RbLiCdO2 (space group C2/m)
functional: r²SCAN + spin-orbit coupling
spin-splitting energy ΔE (VB): 0.00 meV
α (VB spin splitting): 0.00 eV Å
spin splitting Δ_CB: 0.00 meV
conduction-band spin-splitting coefficient α: 0.00 eV Å

Al1 Ba5 Mo2 O11 (space group #62)
functional: r²SCAN+U
E_form: -2.87 eV per atom

BaTe (space group P63/mmc)
functional: r²SCAN+rVV10 shifted to the HSE06 gap
calculated absorption onset energy minus bandgap: 0.35 eV
energy at which direct absorption first reaches 10 per micrometre: 2.97 eV
coefficient of direct absorption for 589 nm light: 0.00 per μm
ideal solar cell efficiency for a 0.5 μm thick absorber with direct absorption only: 7.3 %

C1 In1 Zr6 (space group #148)
functional: DFT (r2SCAN)
bulk modulus: 106 GPa

Ca1 Gd1 In2 Pd4 (space group #187)
functional: DFT (r2SCAN)
minimum palladium–indium bond distance d_min: 2.74 Å
minimum gadolinium–palladium bond distance d_min: 2.94 Å
minimum calcium–palladium bond distance d_min: 3.03 Å

La5Zr3N8 (space group R-3m)
functional: DFT (r2SCAN)
DOS at the Fermi level: 0.26 per eV per atom

MnPd14Ga (space group P4/mmm)
functional: DFT (r2SCAN)
number of 3d electrons per manganese atom in filled states: 5.4
normalized first moment of the occupied Mn 3d projected density of states about E_F: -2.92 eV
number of 4d electrons per palladium atom in filled states: 9.3
normalized first moment of the occupied Pd 4d projected density of states about E_F: -2.57 eV
number of 4s electrons per gallium atom in filled states: 1.2
normalized first moment of the occupied Ga 4s projected density of states about E_F: -7.00 eV

LaYIrO6 (space group P-31c)
functional: DFT (r2SCAN)
shear modulus G: 47.7 GPa
modulus of elasticity in tension: 127 GPa
Poisson coefficient: 0.33
crystal density: 6.46 g/cm^3
bulk modulus: 119 GPa
universal elastic anisotropy index: 0.70